amorphous In-Ga-Zn oxide (In:Ga:Zn = 5:1:3), Zn atom (with a share of the trapped electrons; neighbours O at 1.98, 2.06, 2.09 and 2.22 Å; nearest metal In at 2.55 Å; 2.3 Å from the defect) at an O vacancy holding one H (charge -1; as H on metal; the missing O was bonded to 2 In, 1 Ga and 1 Zn; nearest metals Ga at 2.0 Å, In at 2.2 Å, In at 2.2 Å, Zn at 2.3 Å and In at 3.4 Å); HSE06 ΔSCF on r2SCAN geometries (remark: not checked against measurements; a learned potential made the glass; it may ionize in a larger cell; metals trap two of the electrons, and in HSE06 such forms are almost never as stable as charge +1; without the cell's charged background, about 0.2 eV higher per unit of positive charge); Zn 2p binding energy relative to the average for zinc in the defect-free film: -0.47 eV
amorphous mixed oxide of indium, gallium and zinc in the atomic proportions 1:3:6, Zn atom (neighbours O at 1.97, 2.08 and 2.09 Å; H at 1.56 Å; nearest metal Ga at 2.97 Å; 1.56 Å from the defect) at interstitial H (charge -1; as H on metal; nearest metals Zn at 1.6 Å, Ga at 2.4 Å, Zn at 2.8 Å, Zn at 2.9 Å and Zn at 3.0 Å); HSE06 ΔSCF on r2SCAN geometries (remark: not checked against measurements; a learned potential made the glass; usually not the lowest form at this charge; without the cell's charged background, about 0.2 eV higher per unit of positive charge); Zn 2p binding energy relative to the average for zinc in the defect-free film: -0.03 eV
InGaZnO4 (amorphous, low density, 5.53 g/cm³), Zn atom (with a share of the trapped electrons; neighbours O at 1.99, 2.02 and 2.15 Å; nearest metal Ga at 2.44 Å; 2.67 Å from the defect) at an O vacancy holding one H (charge -1; as H on metal; the missing O was bonded to 2 In and 1 Zn; nearest metals In at 2.0 Å, In at 2.1 Å, Zn at 2.7 Å, Zn at 3.5 Å and In at 3.6 Å); r2SCAN ΔSCF (remark: not checked against measurements; a learned potential made the glass; it may ionize in a larger cell; metals trap two of the electrons, and in HSE06 such forms are almost never as stable as charge +1; without the cell's charged background, about 0.2 eV higher per unit of positive charge); Zn 2p binding energy relative to the average for zinc in the defect-free film: -0.02 eV
amorphous In-Ga-Zn oxide (In:Ga:Zn = 3:1:1), Zn atom (neighbours O at 1.92, 1.98 and 2.00 Å; H at 1.68 Å; nearest metal In at 2.79 Å; 1.68 Å from the defect) at interstitial H (charge -1; as H on metal; nearest metals Zn at 1.7 Å, In at 1.9 Å, Zn at 2.5 Å, Ga at 3.0 Å and In at 3.1 Å); LAK ΔSCF on r2SCAN geometries (remark: not checked against measurements; a learned potential made the glass; usually not the lowest form at this charge; without the cell's charged background, about 0.2 eV higher per unit of positive charge); Zn 2p binding energy relative to the average for zinc in the defect-free film: 0.17 eV
amorphous HfO2/amorphous In3GaZn2O8 heterostructure, Zn atom (bonded to 4 O at 1.96 to 2.00 Å and 1 Ag at 2.59 Å; bonded to the added Ag; 2.7 Å into the amorphous In3GaZn2O8 from the interface) at interstitial Ag (charge +1; 0.5 Å into the amorphous In3GaZn2O8 from the interface) in a stack; r2SCAN ΔSCF on HSE06 geometries (remark: atoms' shifts narrowly missed their lab check; one small model of the interface; includes a wider rearrangement of the stack; atoms move off their sites); zinc 2p binding energy minus its average over the interior of the amorphous In3GaZn2O8 lacking the defect: 0.40 eV
amorphous mixed oxide of indium, gallium and zinc in the atomic proportions 1:1:4, Zn atom (with a share of the trapped electrons; neighbours O at 1.96, 1.99 and 2.04 Å; nearest metal Zn at 2.48 Å; 2.11 Å from the defect) at an O vacancy holding one H (charge -1; as H on metal; the missing O was bonded to 1 In, 1 Ga and 2 Zn; nearest metals Zn at 1.6 Å, In at 1.6 Å, Zn at 2.1 Å, Zn at 2.4 Å and Ga at 2.9 Å); r2SCAN ΔSCF (remark: not checked against measurements; a learned potential made the glass; it may ionize in a larger cell; metals trap two of the electrons, and in HSE06 such forms are almost never as stable as charge +1; without the cell's charged background, about 0.2 eV higher per unit of positive charge); Zn 2p binding energy relative to the average for zinc in the defect-free film: 0.00 eV
amorphous mixed oxide of indium, gallium and zinc in the atomic proportions 4:2:3, Zn atom (neighbours O at 1.87, 1.97, 2.03 and 2.05 Å; nearest metal Zn at 2.76 Å), defect-free quenched configuration #2; LAK ΔSCF on r2SCAN geometries (remark: not checked against measurements; a learned potential made the glass); Zn 2p binding energy relative to the average for zinc in the defect-free film: 0.09 eV
a-In-Zn-O (cation ratio In:Zn = 1:3), Zn atom (neighbours O at 1.91, 1.94 and 2.05 Å; nearest metal Zn at 2.74 Å; 3.91 Å from the defect) at interstitial H (charge +1; as a hydroxyl; nearest metals Zn at 2.3 Å, Zn at 2.4 Å, Zn at 2.5 Å, Zn at 2.6 Å and Zn at 2.7 Å); HSE06 ΔSCF on r2SCAN geometries (remark: not checked against measurements; a learned potential made the glass; without the cell's charged background, about 0.2 eV higher per unit of positive charge); Zn 2p binding energy relative to the average for zinc in the defect-free film: 1.02 eV
amorphous mixed oxide of indium, gallium and zinc in the atomic proportions 1:1:2, Zn atom (neighbours O at 1.93, 1.94, 1.94 and 2.33 Å; nearest metal Ga at 2.82 Å; 2.37 Å from the defect) at an O vacancy (charge +2; the missing O was bonded to 2 Ga and 1 Zn; nearest metals Ga at 2.1 Å, Zn at 2.4 Å, Zn at 3.1 Å, Ga at 3.2 Å and Zn at 3.5 Å); HSE06 ΔSCF on r2SCAN geometries (remark: not checked against measurements; a learned potential made the glass; without the cell's charged background, about 0.2 eV higher per unit of positive charge); Zn 2p binding energy relative to the average for zinc in the defect-free film: 0.59 eV
amorphous mixed oxide of indium, gallium and zinc in the atomic proportions 1:2:1, Zn atom (neighbours O at 1.91, 1.95 and 2.00 Å; H at 1.70 Å; nearest metal Ga at 2.85 Å; 1.7 Å from the defect) at an O vacancy holding one H (charge +1; as H on metal; the missing O was bonded to 1 Ga and 3 Zn; nearest metals Zn at 1.7 Å, Zn at 1.9 Å, Zn at 2.1 Å, Ga at 2.7 Å and In at 3.5 Å); LAK ΔSCF on r2SCAN geometries (remark: not checked against measurements; a learned potential made the glass; without the cell's charged background, about 0.2 eV higher per unit of positive charge); Zn 2p binding energy relative to the average for zinc in the defect-free film: 0.30 eV
amorphous HfO2/amorphous InGa3Zn2O8 heterostructure, Zn atom (bonded to 4 O at 1.88 to 2.13 Å; 2.2 Å from the defect's centre; 4.3 Å into the amorphous InGa3Zn2O8 from the interface) at an O vacancy (charge +2; 2.5 Å into the amorphous InGa3Zn2O8 from the interface) in a stack; r2SCAN ΔSCF on HSE06 geometries (remark: atoms' shifts narrowly missed their lab check; one small model of the interface; includes a wider rearrangement of the stack); XPS binding-energy shift of Zn 2p from the same atom's defect-free value: 1.01 eV
amorphous mixed oxide of indium, gallium and zinc in the atomic proportions 1:3:2, Zn atom (neighbours O at 1.91, 2.01 and 2.05 Å; H at 1.64 Å; nearest metal Ga at 3.00 Å; 1.64 Å from the defect) at an O vacancy holding one H (charge -1; as H on metal; the missing O was bonded to 1 In, 1 Ga and 1 Zn; nearest metals Zn at 1.5 Å, Ga at 1.6 Å, In at 2.4 Å, Ga at 3.1 Å and Zn at 3.3 Å); r2SCAN ΔSCF (remark: not checked against measurements; a learned potential made the glass; the structure isn't a minimum in HSE06; metals trap two of the electrons, and in HSE06 such forms are almost never as stable as charge +1; without the cell's charged background, about 0.2 eV higher per unit of positive charge); Zn 2p binding energy relative to the average for zinc in the defect-free film: -0.29 eV
a-Ga-Zn-O (cation ratio Ga:Zn = 1:5), Zn atom (neighbours O at 1.88, 1.96 and 2.02 Å; H at 1.66 Å; nearest metal Zn at 2.84 Å; 1.66 Å from the defect) at an O vacancy holding one H (charge -1; as H on metal; the missing O was bonded to 1 Ga and 3 Zn; nearest metals Zn at 1.4 Å, Zn at 1.9 Å, Zn at 2.0 Å, Ga at 2.3 Å and Zn at 3.3 Å); LAK ΔSCF on r2SCAN geometries (remark: not checked against measurements; a learned potential made the glass; it may ionize in a larger cell; metals trap two of the electrons, and in HSE06 such forms are almost never as stable as charge +1; without the cell's charged background, about 0.2 eV higher per unit of positive charge); Zn 2p binding energy relative to the average for zinc in the defect-free film: -0.08 eV
amorphous mixed oxide of indium, gallium and zinc in the atomic proportions 2:1:2, Zn atom (with a share of the trapped electrons; neighbours O at 1.92, 1.97 and 2.08 Å; nearest metal Zn at 2.41 Å; 2.92 Å from the defect) at an O vacancy holding one H (charge -1; as H on metal; the missing O was bonded to 2 In and 2 Zn; nearest metals In at 2.2 Å, In at 2.2 Å, Zn at 2.5 Å, Zn at 2.9 Å and Zn at 3.0 Å); HSE06 ΔSCF on r2SCAN geometries (remark: not checked against measurements; a learned potential made the glass; it may ionize in a larger cell; metals trap two of the electrons, and in HSE06 such forms are almost never as stable as charge +1; includes a lasting rearrangement of the glass; without the cell's charged background, about 0.2 eV higher per unit of positive charge); Zn 2p binding energy relative to the average for zinc in the defect-free film: -0.48 eV
a-Ga-Zn-O (cation ratio Ga:Zn = 1:1), Zn atom (neighbours O at 1.95, 2.07, 2.28 and 2.48 Å; H at 1.59 Å; nearest metal Zn at 3.13 Å; 1.59 Å from the defect) at interstitial H (charge -1; as H on metal; nearest metals Zn at 1.6 Å, Ga at 2.6 Å, Zn at 2.6 Å, Zn at 3.0 Å and Ga at 3.1 Å); LAK ΔSCF on r2SCAN geometries (remark: not checked against measurements; a learned potential made the glass; usually not the lowest form at this charge; without the cell's charged background, about 0.2 eV higher per unit of positive charge); Zn 2p binding energy relative to the average for zinc in the defect-free film: -0.27 eV
amorphous In-Ga-Zn oxide (In:Ga:Zn = 3:1:2), Zn atom (neighbours O at 1.87, 1.92, 2.02 and 2.05 Å; nearest metal In at 2.92 Å), defect-free, quenched sample 6; r2SCAN ΔSCF (remark: not checked against measurements; a learned potential made the glass); Zn 2p binding energy relative to the average for zinc in the defect-free film: 0.29 eV